Relaxed structures from a DFT study of the ligand transfer F* + GaCl3 → Cl* + GaFCl2, which hands Cl to a top Al atom (originally bonded to 2 O and 2 F) on amorphous Al2O3 with 7.2 F per nm²

They can include metastable forms and reference structures, such as a clean host or a free molecule. Learned potentials proposed many of the starting structures, and made any amorphous part.

A slab (Al36Cl3F8GaH6O53), relaxed in r2SCAN+rVV10 with the first 52 atoms held:
107
Lattice="10.3634 0 0 -0.0736 10.699 0 0 0 27.5" pbc="T T F"
H 0.559 4.656 6
H 9.607 0.713 6.199
H 5.632 10.403 6.731
O 0.467 5.129 6.829
O 9.748 10.666 6.761
H 9.216 6.821 7.071
O 5.081 10.394 7.52
H 5.85 3.325 7.611
H 1.074 0.032 7.696
O 8.667 6.339 7.703
O 9.895 2.857 7.856
O 7.309 9.059 7.923
O 7.394 1.112 8.008
O 5.21 2.731 8.013
O 2.407 3.369 8.13
Al 9.449 4.684 8.081
Al 1.776 5.05 8.104
O 2.843 6.349 8.106
Al 8.641 10.293 8.097
O 1.708 0.529 8.281
Al 1.059 2.227 8.485
Al 5.694 1.061 8.626
O 7.882 4.029 8.639
O 9.609 8.793 8.656
Al 8.473 2.212 8.85
Al 5.698 9.097 8.78
Al 8.071 7.672 8.858
O 3.776 9.044 9.201
Al 3.864 3.176 9.336
O 0.419 4.942 9.326
O 9.387 0.712 9.424
Al 3.141 7.388 9.432
O 4.031 1.361 9.509
O 6.329 7.542 9.528
Al 2.936 10.63 9.5
O 5.972 10.427 9.972
Al 6.879 4.149 10.114
O 0.801 2.328 10.245
O 5.134 4.168 10.174
Al 10.305 8.272 10.16
O 1.593 7.613 10.329
O 9.011 7.104 10.36
O 7.605 2.534 10.503
O 2.728 4.054 10.619
Al 0.226 0.58 10.739
O 4.096 6.629 10.674
Al 0.954 4.024 10.781
O 1.936 10.629 10.955
O 7.274 5.504 11.122
Al 5.875 6.843 11.183
O 9.971 9.604 11.252
Al 4.009 4.947 11.604
Al 8.878 5.882 11.702
Al 5.917 10.16 11.655
O 10.052 4.512 11.902
Al 8.111 1.865 12.077
Al 1.972 7.371 12.053
O 6.332 8.464 12.164
O 9.806 1.249 12.271
O 2.365 5.778 12.448
O 6.98 0.595 12.561
O 5.296 5.863 12.565
O 4.448 10.606 12.579
Al 2.616 10.459 12.678
O 0.283 7.579 12.796
O 2.864 8.548 13.023
Al 10.028 9.262 12.952
O 3.732 3.932 13.141
O 2.357 1.531 13.237
O 8.052 3.221 13.186
O 8.785 5.919 13.539
O 0.987 10.214 13.537
Al 0.625 1.244 13.689
Al 9.631 4.143 13.745
Al 6.936 8.579 13.86
Al 5.496 0.535 13.989
Al 2.515 4.935 14.039
O 8.61 9.219 13.977
O 5.498 2.283 14.114
Al 3.664 2.446 14.087
Al 5.296 5.88 14.277
Al -0.022 6.682 14.333
O 0.77 5.141 14.401
O 0.056 2.674 14.482
Al 6.987 3.106 14.619
O 6.586 7.098 14.681
Al 2.996 7.903 14.69
O 3.614 6.241 14.785
O 6.403 10.019 14.782
F 3.959 0.774 14.969
O 6.294 4.683 15.067
F 1.31 7.658 15.165
F 9.879 0.407 15.29
F 2.796 3.482 15.265
Al 7.768 5.792 15.314
Al 8.084 10.588 15.278
O 7.815 1.686 15.484
O 8.677 4.194 15.46
F 9.236 6.92 15.677
F 3.842 8.918 15.655
Al 9.353 2.577 15.916
F 8.163 9.598 16.725
F 9.942 2.36 17.429
Cl 7.232 6.39 17.581
Ga 8.249 8.324 18.209
Cl -0.031 8.082 18.441
Cl 6.986 9.253 19.614

A slab (Al36Cl3F8GaH6O53), relaxed in r2SCAN+rVV10 with the first 52 atoms held:
107
Lattice="10.3634 0 0 -0.0736 10.699 0 0 0 27.5" pbc="T T F"
H 0.559 4.656 6
H 9.607 0.713 6.199
H 5.632 10.403 6.731
O 0.467 5.129 6.829
O 9.748 10.666 6.761
H 9.216 6.821 7.071
O 5.081 10.394 7.52
H 5.85 3.325 7.611
H 1.074 0.032 7.696
O 8.667 6.339 7.703
O 9.895 2.857 7.856
O 7.309 9.059 7.923
O 7.394 1.112 8.008
O 5.21 2.731 8.013
O 2.407 3.369 8.13
Al 9.449 4.684 8.081
Al 1.776 5.05 8.104
O 2.843 6.349 8.106
Al 8.641 10.293 8.097
O 1.708 0.529 8.281
Al 1.059 2.227 8.485
Al 5.694 1.061 8.626
O 7.882 4.029 8.639
O 9.609 8.793 8.656
Al 8.473 2.212 8.85
Al 5.698 9.097 8.78
Al 8.071 7.672 8.858
O 3.776 9.044 9.201
Al 3.864 3.176 9.336
O 0.419 4.942 9.326
O 9.387 0.712 9.424
Al 3.141 7.388 9.432
O 4.031 1.361 9.509
O 6.329 7.542 9.528
Al 2.936 10.63 9.5
O 5.972 10.427 9.972
Al 6.879 4.149 10.114
O 0.801 2.328 10.245
O 5.134 4.168 10.174
Al 10.305 8.272 10.16
O 1.593 7.613 10.329
O 9.011 7.104 10.36
O 7.605 2.534 10.503
O 2.728 4.054 10.619
Al 0.226 0.58 10.739
O 4.096 6.629 10.674
Al 0.954 4.024 10.781
O 1.936 10.629 10.955
O 7.274 5.504 11.122
Al 5.875 6.843 11.183
O 9.971 9.604 11.252
Al 4.009 4.947 11.604
Al 5.934 10.044 11.621
Al 8.882 5.909 11.683
O 10.013 4.512 11.886
Al 1.956 7.318 12.034
Al 8.158 1.865 12.063
O 6.391 8.424 12.217
O 9.832 1.251 12.278
O 2.352 5.717 12.405
O 7.013 0.548 12.472
O 5.279 5.875 12.57
O 4.489 10.559 12.603
O 0.288 7.499 12.678
Al 2.613 10.433 12.694
Al 10.054 9.189 12.923
O 2.824 8.54 12.976
O 7.942 3.132 13.226
O 3.748 3.996 13.304
O 2.467 1.427 13.468
O 8.649 5.905 13.498
O 0.962 10.196 13.512
Al 5.744 0.551 13.748
Al 9.615 4.223 13.736
Al 0.623 1.227 13.789
Al 7.055 8.504 13.955
O 8.812 8.582 13.97
Al 2.365 5.042 14.071
Al 3.584 2.55 14.326
O 0.127 2.821 14.346
Al 5.148 5.878 14.282
Al 10.057 6.918 14.342
O 5.396 2.115 14.358
O 0.62 5.38 14.389
Al 6.962 3.093 14.734
Al 2.828 8.023 14.687
O 3.487 6.378 14.789
O 6.475 7.069 14.773
O 6.444 10.021 14.768
O 6.182 4.663 15.038
Al 7.685 5.699 15.1
F 1.123 7.844 15.152
F 10.096 0.751 15.323
F 2.576 3.719 15.325
O 8.573 4.116 15.386
F 3.582 9.233 15.523
O 7.727 1.738 15.71
Al 9.448 2.473 15.819
F 8.994 6.704 15.819
F 3.476 1.476 15.863
Al 7.311 0.099 16.183
F 8.322 9.769 16.854
F 10.036 2.593 17.351
Cl 5.694 0.078 17.747
Ga 3.983 1.625 17.651
Cl 4.919 3.524 17.794
Cl 2.436 0.888 18.848
